Computed values

Formula & Symmetry & Theory & Result \\
\hline
CsMnICl$_2$ & R$\bar{3}$m, #166 & HSE06 & maximum absolute local magnetic moment on Mn (atomic-sphere integration) 4.48 Bohr magnetons \\
silver manganese fluoride (AgMnF₆) & No. 2 & HSE06 & maximum absolute local magnetic moment on Mn (atomic-sphere integration) 2.49 Bohr magnetons; maximum absolute local magnetic moment on Ag (atomic-sphere integration) 0.66 Bohr magnetons \\